We ran r²SCAN on R3m InGaZnO₄ with 25% of the In atoms replaced by Tl (3.1×10²¹ cm⁻³) (non-SOC calculation, crystal with distinct Ga and Zn layers, ordered array of charge-neutral dopants, undoped lattice constants from r2SCAN) (remark: not checked against measurements) and found that its ΔEV on doping (host-core aligned) is 0.008 eV, its fraction of spectral weight preserved at the valence band edge is 99 %, its projection of the VBM state onto Tl is 0.5 %, its energy shift of the bottom of the conduction band on doping, with the cores of the host atoms lined up is -0.249 eV, its Bloch character retained by the conduction band edge is 96 % and its Tl contribution to the conduction band minimum is 14 %.